Computed values

Mg2ZnHgSTe3 in Pmm2 by PBEsol → electron effective mass 0.11 electron masses
ordered Cd₀.₅Zn₀.₅S in Ima2, no. 46, -3% biaxial strain in the (100) plane by PBE → electron effective mass 0.15 electron masses
sodium lanthanum titanate (NaLaTi₂O₆) in P4/mmm, no. 123 by PBE → electron effective mass 0.60 electron masses
Li₂TaNbO₆ in C2, no. 5, +0.75% biaxial strain in the (001) plane by PBE (remark: doubtful) → electron effective mass 3.36 electron masses
WMoS₂Se₂ in Pm, no. 6, -4.5% biaxial strain in the (001) plane, other dimensions held by GLLB-SC (remark: doubtful) → electron effective mass 0.42 electron masses
Cu₂CdSiSe₄ in I4̄, no. 82, +2.4% biaxial strain in the (001) plane, other dimensions held by RPBE → electron effective mass 0.09 electron masses
wurtzite boron phosphide, -1% biaxial strain in the (0001) plane by SCAN → electron effective mass 0.34 electron masses; vs measured: unstrained BP (zincblende, F-43m): electron mass = 0.67 m_e (300 K)
Pb₃ZrTi₂O₉ in Cm, no. 8, -0.5% biaxial strain in the (001) plane by WC (remark: doubtful) → electron effective mass 0.79 electron masses
SnPtS₂Se₂, free-standing 2D crystal by PBEsol → electron effective mass 0.45 electron masses
ordered CdS₀.₆Se₀.₄ in R3m, no. 160 by PBEsol → electron effective mass 0.08 electron masses
W4S5Te3 in Pm, at 3 GPa by PBE+D3(BJ) → electron effective mass 0.43 electron masses
Zr₂TiO₆ in P3̄m1, no. 164 by r2SCAN → electron effective mass 2.04 electron masses
Cs₂MnSe₂ in Ibam, no. 72 by PBEsol (remark: doubtful) → electron effective mass 6.46 electron masses
PbPS₃ in P2₁/c, no. 14 by mBJ → electron effective mass 0.67 electron masses
MgZnSn₄O₁₀ in Amm2, no. 38, -1% biaxial strain in the (001) plane by r2SCAN → electron effective mass 0.27 electron masses
Al5SbAs4 in R3m by revTPSS → electron effective mass 0.31 electron masses
PbSnSSe in Amm2, no. 38, +1.6% uniaxial strain along [100] by r2SCAN+rVV10 → electron effective mass 0.22 electron masses
YAl₃N₄ in Pm3̄m, no. 221 by WC → electron effective mass 0.33 electron masses
ordered WSe₀.₇₅Te₁.₂₅ in Pm, no. 6 by PBE (remark: doubtful) → electron effective mass 0.47 electron masses
SnGeSi₄O₁₂ in C2, no. 5, -1% biaxial strain in the (001) plane by revPBE+D3 → electron effective mass 0.69 electron masses
SnGeS₃Se in P1, no. 1, -1.5% biaxial strain in the (001) plane by rSCAN → electron effective mass 0.36 electron masses
AlInO₃ in R3̄c, no. 167 by PBEsol → electron effective mass 0.28 electron masses
21R-silicon carbide by GFN1-xTB (tight binding) → electron effective mass 0.57 electron masses; vs measured: SiC (phase not stated): electron mass = 0.6 m_e
InB₂P₃ in R3, no. 146 by PBEsol → electron effective mass 0.37 electron masses
SnGePCl, sheet, +0.75% biaxial strain in its plane by rev-vdW-DF2 (remark: doubtful: the k-points may have missed a band edge, or a crossing of bands) → electron effective mass 0.51 electron masses
Hf2SnSiO8 in I-4m2 by r2SCAN+rVV10 → electron effective mass 0.58 electron masses
ordered W₀.₂₅Mo₀.₇₅S₂ in Pmm2, no. 25 by GFN1-xTB (tight binding) (remark: doubtful: it relaxed to a cell whose proportions differ from the given one's by over 8%) → electron effective mass 0.83 electron masses
ordered Cd₀.₂₅Zn₀.₇₅O in Cm, no. 8 by PBE+D3 → electron effective mass 0.09 electron masses
In8GeSiO16 in P-1, at 6 GPa by PBE → electron effective mass 0.21 electron masses
Ba3Zr2O7 in I4/mmm by PBEsol → electron effective mass 0.51 electron masses
ferroelectric lithium tantalate in R3c, no. 161, -1.2% biaxial strain in the (11-20) plane by vdW-DF-cx (remark: doubtful) → electron effective mass 0.86 electron masses
Ba2ZrPbO6 in I4/m by r2SCAN → electron effective mass 0.38 electron masses